With r²SCAN+D4, we obtain for Cu$_{2}$SrO$_{2}$ (I4$_{1}$/amd) (+1% uniaxial strain along [001]) a volume per atom of 14.4 Å³/atom.
With optB88-vdW, we obtain for BaGe$_{2}$Br$_{6}$ (C2/m) a calculated band-gap energy of 2.36 eV.
With PBEsol, we obtain for TlLiNa$_{2}$I$_{4}$ (Cmmm) a low-frequency dielectric constant of 12.8.
Calculations on MgLu2IrO6 (R-3) with PBEsol yield an elastic stiffness constant C$_{13}$ of 79.57 GPa, an elastic stiffness constant C$_{33}$ of 118.4 GPa, an elastic stiffness constant C$_{44}$ of 45.27 GPa, a maximum atom-resolved spin moment of 0.393 μB, a Poisson's ratio (Hill) of 0.312 and a longitudinal sound speed in the polycrystalline material of 4.479 km/s.
Calculations on Zn$_{8}$S$_{3}$SeTe$_{4}$ (P3m1) with Stillinger-Weber (force field) yield a softest optical mode frequency at q = 0 (negative if unstable) of 27.95 1/cm.
With HSE06, we obtain for Ca$_{4}$As$_{2}$HBr (R$\bar{3}$m) a calculated min. direct gap of 2.489 eV.
With r²SCAN+SOC, we obtain for Ru$_{7}$Nb (Cmm2) a volume per atom of 14.0 Å³/atom.
Calculations on ordered Mg$_{0.8}$Zn$_{0.2}$Se (R$\bar{3}$m) with PBEsol yield a softest optical mode frequency at q = 0 (negative if unstable) of 46.69 1/cm, an orientationally averaged electronic relative permittivity ε$_{r}$,∞ of 7.625 and a direction-averaged n(0) of 2.761.
Calculations on Y$_{2}$Mg$_{3}$O$_{6}$ (R3m) with MACE-MPA-0+D3(BJ) (machine-learned potential) (remark: without LO-TO splitting) yield a highest phonon wavenumber at q = 0 (without LO–TO splitting) of 640 1/cm.
With r2SCAN, we obtain for ZnLi$_{2}$Br$_{4}$ (I$\bar{4}$) (remark: doubtful) a hole effective mass m$_{h}$* harmonically averaged over directions of 1.139 m₀.
Calculations on Y$_{2}$GeO$_{5}$ (Cmc2$_{1}$) (-1% biaxial strain in the (001) plane) with SevenNet-l3i5 (machine-learned potential) yield a strain energy of 1.899 meV per atom and a mean in-plane stress σ$_{∥}$ (positive = tensile) of -2.201 GPa.
With r2SCAN, we obtain for Ta$_{2}$HfSc$_{3}$P$_{6}$ (C2/m) (on the lattice of Sc3HfZr2P6) an electronic density of states near the Fermi level (within about 0.4 eV) of 0.389 states/eV per atom.
With PET-OMat-S (machine-learned potential), we obtain for GaRu$_{2}$Ge (Fm$\bar{3}$m) a formation energy from the elements of -0.26 eV per atom.
With vdW-DF3-opt1, we obtain for Mg$_{3}$BaSe$_{4}$ (Pm$\bar{3}$m) a volume per atom of 25.6 Å³/atom.
Calculations on InNaSTe (Cc) with PBEsol yield a θ$_{D}$ from the mean sound velocity of 135.6 K.
Calculations on In$_{2}$CaO$_{4}$ (P2$_{1}$/m) with PBEsol yield a volume per atom of 14.1 Å³/atom.